Task: estimate the r²SCAN+SOC result for Cd4HgSTe4 [R3m, #160].
Answer: volume 33.1 Å³ per atom

Task: estimate the rSCAN result for GaAl2P2As [P3m1, #156] (+1% strain applied along the [11-20] axis).
Answer: volume 21.4 Å³ per atom

Task: estimate the PBEsol result for Ta2Ti2Ir3Rh [Fmmm].
Answer: volume 15.1 Å³ per atom

Q: What does HSEsol give for TiIrCu [Cmcm, #63] (external pressure of 5 GPa)?
A: The volume is 13.3 Å³ per atom.

Task: estimate the PBEsol result for Ta5NbN10 [Amm2, #38].
Answer: volume 12.7 Å³ per atom

Q: What does MS-B86bl give for Mg6AgGa2 [P-62m]?
A: The volume is 20.1 Å³ per atom.

Q: What does N12 give for Y2ZrAs3 [I4/mmm, #139]?
A: The volume is 21.6 Å³ per atom.

Q: What does PET-OMAD-S (machine-learned potential) give for TaW3 [Immm, #71] (biaxially strained by -1% in the (001) plane)?
A: The volume is 16.0 Å³ per atom.

Q: What does PBEsol give for BaRuAs [P4/nmm, #129] (biaxially strained by +1% in the (001) plane)?
A: The volume is 27.9 Å³ per atom.

Q: What does HSE06+D3 give for MgMn2O8 [P-3m1, #164] (remark: doubtful: it relaxed to a cell whose proportions differ from the given one's by over 8%)?
A: The volume is 14.8 Å³ per atom.

Task: estimate the HSE06 result for Cs2NaZnF6 [Fm-3m, #225] (external pressure of 8 GPa).
Answer: volume 14.7 Å³ per atom

Q: What does LDA give for PdAl6Ge2 [P-62m, #189]?
A: The volume is 16.3 Å³ per atom.